Calculated properties

crystal  space group  system  theory  result
Ta2NbCN2  Cm  Hf substituting for Ta (site 2 of 4), 1 in 12  r2SCAN  length of lattice vector a 7.724 Å; lattice constant b 2.988 Å; unit-cell parameter c 11.82 Å; average distance from the dopant site to its 6 nearest neighbors 2.287 Å; atomic volume change ΔΩ/Ω0 0.675 %
Nb3WV2C6  Pm  Mo substituting for Nb (site 3 of 3), 1 in 6  r2SCAN+SOC  electronic DOS in a window of about ±0.4 eV centered on the Fermi energy 0.428 states/eV per atom